Computed values

Hf(C2H3O2)(OH)2(H2O)4⁺ (aq), distorted dodecahedral, singlet, ligand bound by 2 carboxyl O; ligand, in any protonation state: acetate / B3LYP-D4/C-PCM with no outer waters / shortest bond length from Hf to the ligand's carboxyl O: 2.278 Å / longest bond length from Hf to the ligand's carboxyl O: 2.331 Å / shortest bond length from Hf to hydroxide: 2.018 Å / longest bond length from Hf to hydroxide: 2.023 Å / shortest bond length from Hf to water: 2.309 Å / longest bond length from Hf to water: 2.369 Å